DFT results

When EuBe3O4 (P-62c) is calculated with r²SCAN shifted to the HSE06 gap, the long-wavelength index of refraction is 1.86, the high-frequency relative permittivity is 3.47, the n at 589 nm is 1.96, the long-wavelength refractive-index anisotropy is 0.035, the 589 nm birefringence is 0.081 and the direct optical absorption onset E_onset at 1 μm⁻¹ is 2.83 eV.
We ran r²SCAN shifted to the HSE06 gap on PrP3O9·3H2O (P-6) and found that its long-wavelength index of refraction is 1.58, its high-frequency relative permittivity is 2.48, its n at 589 nm is 1.59, its long-wavelength refractive-index anisotropy is 0.051, its 589 nm birefringence is 0.053 and its Abbe number Vd is 79.
We ran r²SCAN shifted to the HSE06 gap on Ca5Ge2As6 (Pbam) and found that its long-wavelength index of refraction is 3.44, its high-frequency relative permittivity is 11.8, its n at 589 nm is 3.59, its long-wavelength refractive-index anisotropy is 0.118, its 589 nm birefringence is 0.154 and its direct optical absorption onset E_onset at 1 μm⁻¹ is 0.74 eV.
We ran r²SCAN shifted to the HSE06 gap on Li2CePuS4 (P2/m) and found that its long-wavelength index of refraction is 2.36, its high-frequency relative permittivity is 5.58, its n at 589 nm is 3.05, its long-wavelength refractive-index anisotropy is 0.248, its 589 nm birefringence is 1.056 and its direct optical absorption onset E_onset at 1 μm⁻¹ is 2.02 eV.
When Rb3EuF6 (R-3m) is calculated with r²SCAN shifted to the HSE06 gap, the long-wavelength index of refraction is 1.35, the high-frequency relative permittivity is 1.82, the n at 589 nm is 1.35, the long-wavelength refractive-index anisotropy is 0.006, the 589 nm birefringence is 0.006 and the Abbe number Vd is 120.
When Rb2PbNiCl6 (Fm-3m) is calculated with r²SCAN+U+rVV10 shifted to the HSE06 gap, the long-wavelength index of refraction is 1.88, the high-frequency relative permittivity is 3.53, the n at 589 nm is 1.95, the Abbe number Vd is 15, the direct optical absorption onset E_onset at 1 μm⁻¹ is 3.43 eV and the calculated excess of the optical onset over the energy gap is 0.09 eV.
We ran r²SCAN+rVV10 shifted to the HSE06 gap on C15H12ClNO2 (C2) and found that its long-wavelength index of refraction is 1.76, its high-frequency relative permittivity is 3.11, its n at 589 nm is 1.81, its long-wavelength refractive-index anisotropy is 0.159, its 589 nm birefringence is 0.177 and its Abbe number Vd is 24.
We ran r²SCAN shifted to the HSE06 gap on CaTiTeO6 (P-31c) and found that its long-wavelength index of refraction is 1.94, its high-frequency relative permittivity is 3.77, its n at 589 nm is 1.98, its long-wavelength refractive-index anisotropy is 0.131, its 589 nm birefringence is 0.145 and its Abbe number Vd is 30.